With r2SCAN+D3(BJ), we obtain for the (10-10) surface of Sc3AgAl3Ge2 in P-62m (11.7 Å film) a workfunction of 3.31 eV.

With optPBE-vdW, we obtain for a (001)-oriented CrNiP surface in Pnma, #62 (6.7 Å film) (remark: not the ground state) a magnetic moment per atom of 0.66 μB per atom.

Calculations on a neutral sulfur self-interstitial in Sc8P3Te3S in R-3m, #166 (30-atom cell, from the pure elements) with rev-vdW-DF2 (remark: doubtful: it includes the strain energy of another functional's geometry) yield a formation energy of -4.76 eV.

With HSE06, we obtain for a cadmium dopant on a palladium site (next to 7 Ga, 1 Hf and 6 Pd) in HfPd3Ga2 in P-3m1, #164 (1 in 18) a N(E) within ~0.4 eV of E_F of 0.358 states/eV per atom.

With PBEsol, we obtain for a nickel dopant on a magnesium site in CaTi2O4-type magnesium aluminate (1 in 6) a net spin magnetization integrated over the cell of 2 μ_B and a maximum local spin moment of 1.534 μ_B.

With PET-MAD-S 1.6 (machine-learned potential), we obtain for ordered MgSe0.75S0.25 in R3m, #160 a K_0 of 36 GPa.

With PBEsol, we obtain for A15 V3Ir in Pm-3n, #223 a N(E) within ~0.4 eV of E_F of 0.829 states/eV per atom.

Calculations on a neutral vacancy on the magnesium sublattice in MgHfNi4 in F-43m, #216 (24-atom cell, from the pure elements) with N12 (remark: doubtful: it includes the strain energy of another functional's geometry) yield a formation energy of 2.08 eV.